monoclinic Ba<sub>3</sub>Mn<sub>3</sub>O<sub>7</sub> (C2/c) by r²SCAN -> degree of spin polarisation of a current flowing in the best direction 0.0 %, largest altermagnetic splitting between spin-up and spin-down bands 0.00 eV, mean altermagnetic band splitting 0.000 eV, energy of the lowest non-altermagnetic order relative to the lowest altermagnetic order -1.1 meV per magnetic atom
double perovskite La<sub>2</sub>FeIrO<sub>6</sub> by r²SCAN -> degree of spin polarisation of a current flowing in the best direction 0.0 %, largest altermagnetic splitting between spin-up and spin-down bands 0.00 eV, mean altermagnetic band splitting 0.000 eV, energy of the lowest non-altermagnetic order relative to the lowest altermagnetic order -25.4 meV per magnetic atom
monoclinic CrOF<sub>2</sub> (Cc) by r2SCAN+U -> degree of spin polarisation of a current flowing in the best direction 0.0 %, largest altermagnetic splitting between spin-up and spin-down bands 0.00 eV, mean altermagnetic band splitting 0.000 eV, energy of the lowest non-altermagnetic order relative to the lowest altermagnetic order -238.4 meV per magnetic atom
monoclinic K<sub>2</sub>TaBr<sub>6</sub> (P2<sub>1</sub>/c) by r2SCAN+rVV10 -> degree of spin polarisation of a current flowing in the best direction 0.0 %, largest altermagnetic splitting between spin-up and spin-down bands 0.00 eV, mean altermagnetic band splitting 0.000 eV, energy of the lowest non-altermagnetic order relative to the lowest altermagnetic order -5.4 meV per magnetic atom